Simulation summary

At the DFT-PBEsol level, MgLuAu2Zn2 [P-3m1] (on the lattice of MgLaAu2Zn2) shows a c-axis resistivity–mean free path product of 14.01 10⁻¹⁶ Ω m².
At the DFT-PBEsol level, Ni1 Ru1 Zn2 [P4/mmm] shows an average volume per atom of 12.3 A^3/atom.
According to DFT (LDA), TiIrCu4 [F-43m] has an average volume per atom of 12.0 A^3/atom.
At the DFT-PBEsol level, As3 B2 Ga1 In1 Sb1 [Cm] (remark: without LO-TO splitting) shows a highest phonon wavenumber at q = 0 (without LO–TO splitting) of 600 cm^-1.
At the r²SCAN+rVV10 level, Mo2 Nb5 V1 [C2] (-4.5% strain applied along the [100] axis) shows an average DOS within approximately ±0.2 eV of the Fermi level of 0.892 states/eV per atom.
According to DFT (r2SCAN), Ag2 S2 Sr1 [P-3m1] has an electron band mass of 0.19 m0.
At the DFT (r2SCAN) level, CuAl3P2Se2 [P-4m2] (+2% biaxial strain in the (001) plane) (remark: doubtful) shows a mean electronic dielectric constant ε∞ of 7.206 and a long-wavelength index of refraction (isotropic average) of 2.684.
According to rev-vdW-DF2, TaHf2S2Se4 [P3m1] (remark: doubtful: it includes the strain energy of another functional's geometry) has a formation energy from the elements of -1.30 eV per atom.